Computed values

vdW-DF-C09 gives Ba-site Y (YBa) in laurionite-type BaHOI (1 in 8) a net spin moment of the cell of 0.988 μB.

mBEEF gives a neutral Cd-site vacancy (VCd) (site 3 of 4) in ordered Mg0.2Cd0.8S0.6Se0.4 (P1, #1) (30-atom cell) a net spin moment of the cell of 2 μB and a largest spin moment on one atom of 0.379 μB.

DFT-PBEsol gives Rh-site Pd (PdRh) in AgRhF4 (P21/c, #14) (1 in 4) a net spin moment of the cell of 1 μB and a largest spin moment on one atom of 0.538 μB.

DFT-r2SCAN predicts that W-site Ti (TiW) in calcium tungstate (C2/c, #15) (1 in 4) has a net spin moment of the cell of 2 μB and a largest spin moment on one atom of 0.687 μB.

HSE12s predicts that Re substituting for Fe in L12 Fe3Pt (Pm-3m) (1 in 24) has a net spin moment of the cell of 76.76 μB and a largest spin moment on one atom of 3.524 μB.

r²SCAN+rVV10 gives a neutral Cr-site vacancy (VCr) in CrHfCN (Cm, #8) (32-atom cell) (remark: doubtful: the moment doesn't fit the electron count, so bands are partly filled on this k-mesh) a net spin moment of the cell of 2.51 μB and a largest spin moment on one atom of 2.373 μB.

mTASK gives As substituting for S (site 1 of 5) in HgZn6S5Se2 (Cm) (1 in 15) (remark: doubtful) a net spin moment of the cell of 0.346 μB and a largest spin moment on one atom of 0.088 μB.

DFT-r2SCAN gives Ta substituting for Cu in delafossite CuAlO2 (R-3m) (11.1% Ta) a net spin moment of the cell of 2 μB.

DFT-HSE06 predicts that P substituting for B in LuFe4B (P6/mmm) (1 in 6) has a net spin moment of the cell of 55.43 μB and a largest spin moment on one atom of 2.952 μB.

HLE17 predicts that a neutral In-site vacancy (VIn) (site 1 of 2) in ordered In0.5Ga0.5N (Cc, #9) (32-atom cell) has a net spin moment of the cell of 2.996 μB and a largest spin moment on one atom of 0.654 μB.

DFT-PBEsol predicts that neutral interstitial H (H_i) in RbTlS (R3m, #160) (36-atom cell) (remark: doubtful: the moment doesn't fit the electron count, so bands are partly filled on this k-mesh) has a net spin moment of the cell of 0.750 μB and a largest spin moment on one atom of 0.086 μB.

HISS gives Co-site Mg (MgCo) in χ-WCo3 (1 in 18) a net spin moment of the cell of 29.26 μB and a largest spin moment on one atom of 2.075 μB.

DFT-HSE06 gives vanadium-site Bi (Bi_V) in MgV2O4 (I41/amd, #141) (1 in 8) a net spin moment of the cell of 2 μB and a largest spin moment on one atom of 1.642 μB.

DFT-r2SCAN gives Mn-site Cu (CuMn) in UMnO4 (Imma, #74) (1 in 4) (remark: doubtful: the moment doesn't fit the electron count, so bands are partly filled on this k-mesh) a net spin moment of the cell of 15.06 μB and a largest spin moment on one atom of 4.291 μB.

DFT-r2SCAN predicts that O-site As (As_O) in vanadium oxydifluoride (P21/c, #14) (1 in 8) has a net spin moment of the cell of 11 μB and a largest spin moment on one atom of 1.606 μB.

HISS gives Fe substituting for Nb in Nb3S4 (P63/m) (16.7% Fe) a net spin moment of the cell of 2.387 μB and a largest spin moment on one atom of 3.366 μB.

DFT-PBEsol predicts that Ni-site Fe (FeNi) in γ-nickel orthosilicate (1 in 8) has a net spin moment of the cell of 18 μB and a largest spin moment on one atom of 3.600 μB.

DFT-PBEsol predicts that erbium on the tin site in rhombohedral cadmium metastannate (1 in every 8 substituted) has a net spin moment of the cell of 4 μB and a largest spin moment on one atom of 3.072 μB.

r²SCAN+rVV10 gives Ca substituting for In in thortveitite-type In2Ge2O7 (C2/m) (1 in 6) a net spin moment of the cell of 1 μB and a largest spin moment on one atom of 0.405 μB.

DFT-r2SCAN predicts that neutral interstitial Kr (Kr_i) in KNiRhCl6 (P312, #149) (27-atom cell) has a net spin moment of the cell of 6.002 μB and a largest spin moment on one atom of 1.589 μB.

DFT-PBEsol gives a neutral N-site vacancy (VN) (site 1 of 2) in CsKNiC4N4 (C2/c, #15) (44-atom cell) a net spin moment of the cell of 1 μB and a largest spin moment on one atom of 0.200 μB.

r²SCAN+D3(BJ)-ATM gives a neutral Br vacancy (site 1 of 2) in Cs2ReFBr5 (I4mm) (36-atom cell) (remark: not the ground state) a net spin moment of the cell of 13 μB and a largest spin moment on one atom of 2.255 μB.

DFT-PBEsol predicts that vanadium-site Mo (Mo_V) in MnBiVO5 (P-1, #2) (1 in 4) has a net spin moment of the cell of 1 μB and a largest spin moment on one atom of 3.963 μB.

r²SCAN+rVV10 predicts that Si-site Cd (CdSi) in wadsleyite (magnesium orthosilicate) (1 in 8) (remark: doubtful: the cell isn't fully relaxed) has a net spin moment of the cell of 2 μB and a largest spin moment on one atom of 0.452 μB.

DFT-PBEsol predicts that a neutral Fe-site vacancy (VFe) (8-fold site) in FeCoAl (P3m1, #156) (36-atom cell) (remark: doubtful) has a net spin moment of the cell of 26.15 μB.

DFT-r2SCAN gives S substituting for P (site 2 of 5) in In6AlP5Sb2 (R3m) (5% S) (remark: doubtful) a net spin moment of the cell of 0.156 μB and a largest spin moment on one atom of 0.017 μB.

vdW-DF-C09 gives Zr-site vanadium (site 2 of 2) in Zr3Ni4Bi2Sb2 (Fmm2, #42) (1 in 9) a net spin moment of the cell of 0.980 μB and a largest spin moment on one atom of 1.083 μB.

DFT-PBEsol gives Sn substituting for B in Mg3BN3 (P4/mmm) (1 in 4) a net spin moment of the cell of 0.906 μB and a largest spin moment on one atom of 0.144 μB.

DFT-PBEsol predicts that neutral antisite Cr on the Si sublattice (CrSi) in chromium disilicide (Fddd, #70) (36-atom cell) has a net spin moment of the cell of 2.012 μB and a largest spin moment on one atom of 1.769 μB.

SOGGA gives a neutral Al-site vacancy (VAl) (site 2 of 2) in Lu3AlO6 (R-3, #148) (40-atom cell) a net spin moment of the cell of 3 μB and a largest spin moment on one atom of 0.187 μB.

r²SCAN+D3(BJ)-ATM gives Cu-site As (AsCu) in cuprous oxide (Pn-3m, #224) (1 in 16) (remark: doubtful: the moment doesn't fit the electron count, so bands are partly filled on this k-mesh) a net spin moment of the cell of 1.852 μB and a largest spin moment on one atom of 0.302 μB.

DFT (LDA) gives a neutral Cd-site vacancy (VCd) (next to 4 Se) in ordered Cd0.4Zn0.6S0.2Se0.8 (R3m, #160) (30-atom cell) (remark: doubtful) a net spin moment of the cell of 0.398 μB and a largest spin moment on one atom of 0.101 μB.